Simulation summary

Formula & Symmetry & System & Functional & Remark & Result \\
\hline
HfNi6Si6 & P6/mmm & - & SevenNet-0 (machine-learned potential) & - & minimum optical phonon frequency ω_min at the Γ point (imaginary modes negative) -61.82 cm-1 \\
Al₄Cu₂Ti & R3m & - & r2SCAN & - & electronic DOS in a window of about ±0.2 eV centered on the Fermi energy 0.466 states/eV per atom \\
BaIn₃Sr₂ & - & thin film exposing the (101) face, about 8 Å thick ({310} on the underlying cubic axes) & HSE12s & - & electronic DOS in a window of about ±0.2 eV centered on the Fermi energy 0.548 states/eV per atom \\
barium triselenide (BaSe₃) & Cmcm & - & vdW-DF3-opt1 & doubtful: it includes the strain energy of another functional's geometry & E_form -1.01 eV atom⁻¹ \\
SrAuAs & P-6m2 & - & optPBE-vdW & doubtful: it includes the strain energy of another functional's geometry & E_form -0.95 eV atom⁻¹ \\
InSbTe₂ & R3m & (11-20) slab, 10.7 Å film & PBEsol & - & electron affinity 4.05 eV \\
CrCu₈ & I4/mmm & - & MACE-MPA-0 (machine-learned potential) & - & E_form 0.11 eV atom⁻¹ \\
In₂MgSc₃ & - & thin film exposing the (110) face, about 8 Å thick, with Al for the outermost In & r2SCAN & - & electronic DOS in a window of about ±0.2 eV centered on the Fermi energy 1.128 states/eV per atom \\